(101) Ba2NbO4 surface (space group I4/mmm), terminated by a half-occupied layer of O, with Ba beneath
functional: DFT-r2SCAN
outward displacement of the outermost O atoms relative to the slab centre: -0.20 Å